{"formula": "Ca₂YC₆", "sg": "C2/m, monoclinic", "xc": "DFT (r2SCAN)", "minimum principal-axis plasma energy ħω_p,min [eV]": 3.18, "median-to-maximum ratio of the plasma frequencies along the three principal axes": 0.88, "α_sol (flat surface) [%]": 56, "luminous transmittance in daylight (10 nm film) [%]": 94, "plasmonic figure of merit −ε′/ε″ at 633 nm": 0.20, "reflectivity at 633 nm [%]": 22}